α-cristobalite SiO$_{2}$(101) surface with 4.9 Si-CH$_{3}$ groups per nm², Sn atom (in C4H12N2Sn, which has no bond to the surface; bonded to 2 N) of reacted Sn(NMe2)4 (split into C7H21N3Sn (with CH3 from the slab, with no bond to the surface) and C2H6N (on Si)), adsorption density 0.61 nm⁻² by r2SCAN ΔSCF on r2SCAN+rVV10 geometries (remark: not checked against measurements; other products may be lower) => core-level Sn 3d5/2 binding-energy shift (relative to Sn bonded to 4 N in gaseous Sn(NMe2)4) -1.33 eV, initial-state part of the Sn 3d5/2 shift (relative to Sn bonded to 4 N in gaseous Sn(NMe2)4) -0.73 eV, final-state (screening) part of the Sn 3d5/2 shift (relative to Sn bonded to 4 N in gaseous Sn(NMe2)4) -0.60 eV